Simulation summary

We ran r2SCAN on tetragonal Al$_4$CuIr$_2$ [P4/mmm] and found that its N(E) within ~0.4 eV of E$_F$ is 0.334 states/eV per atom. When orthorhombic Mo$_4$Nb$_3$Ta$_4$VW$_4$ [Amm2] is calculated with r2SCAN, the V–neighbour distance averaged over the 8 closest atoms is 2.749 Å. We ran PBEsol on Ge$_{In}$ (11-fold site) in trigonal Ag$_6$In$_4$Sr [P3] (1 out of 12) and found that its N(E) within ~0.4 eV of E$_F$ is 0.373 states/eV per atom. We ran r²SCAN+D3(BJ) on monoclinic SeTe$_2$Ti$_3$ [C2/m] and found that its N(E) within ~0.4 eV of E$_F$ is 0.694 states/eV per atom and its enthalpy of mixing ΔH$_{mix}$ from the P4/nmm end members TiTe and TiSe is 10.62 meV/atom. We ran PBEsol on Fe2Ir2Mn2AlGa [P-4m2] and found that its volume per atom is 12.9 A^3/atom. When Pu4SO3F4 [I-42m] is calculated with r2SCAN (remark: doubtful: it includes the strain energy of another functional's geometry), the enthalpy of mixing ΔH$_{mix}$ from the P4/nmm end members PuOF and PuSF is 92.97 meV/atom. We ran optB88-vdW on orthorhombic AlCo$_2$ (100) [Cmmm] (8.0 Å thick) and found that its net magnetization is 0.67 μ_B/atom. When Vac$_{O}^{0}$ (site 1 of 4) in orthorhombic ordered VTa$_{0.5}$Nb$_{0.5}$O$_4$ [Cmm2] (24-atom supercell) is calculated with r2SCAN, the N(E) within ~0.4 eV of E$_F$ is 0.232 states/eV per atom, the spin polarization near the Fermi level is 95.71 %, the net μ$_{spin}$ per cell is 10 μB and the largest local spin magnetic moment μ$_{spin}$ is 2.140 μB. We ran r2SCAN on S$_{O}$ (next to 2 Ir) in tetragonal Ca$_2$Ir$_2$O$_7$ [I4$_1$/amd] (1 out of 28) and found that its a-axis length is 7.250 Å, its lattice constant c is 10.32 Å, its mean distance between the dopant and its 2 nearest neighbours is 2.179 Å and its per-atom volume change ΔV/V$_0$ is 2.582 %. When monoclinic CuLaPdSn$_2$ (010) [P2$_1$/m] (6.7 Å thick) is calculated with AM05, the work function is 3.61 eV. We ran vdW-DF3-opt2 on orthorhombic AlNY$_3$ (110) [Cmcm] (13.6 Å thick) (remark: doubtful: it includes the strain energy of another functional's geometry) and found that its surface energy per unit area is 1.30 J m⁻². When Sr$_{Ba}$ in cubic Ba$_2$O$_6$ReZn [Fm$\bar{3}$m] (1 out of 8) is calculated with HSE06, the calculated widest DOS gap near the Fermi level E$_F$ is 1.661 eV, the calculated occupied-unoccupied gap is 0.476 eV, the net μ$_{spin}$ per cell is 4 μB and the largest local spin magnetic moment μ$_{spin}$ is 0.779 μB. We ran HSE06 on V$_{S}^{0}$ (2-fold site) in monoclinic FHfS$_2$Tl [P2$_1$/m] (vs. pure elements, 30 atoms/cell) and found that its ΔE$_f$ is 4.05 eV. When Bi$_{Cd}$ in tetragonal ordered Mg$_{0.5}$Cd$_{0.5}$SiP$_2$ [I$\bar{4}$] (1 out of 4) is calculated with r2SCAN, the calculated occupied-unoccupied gap is 0.000 eV. When a (001) slab of tetragonal chromium(II) bromide (CrBr$_2$) [P4$_2$/mnm] (3.7 Å thick) is calculated with r²SCAN+rVV10, the electron affinity (EA) is 4.75 eV. We ran PBEsol on tetragonal AlPd$_2$SbZr$_2$ [I$\bar{4}$2d] and found that its B$_0$ is 131 GPa.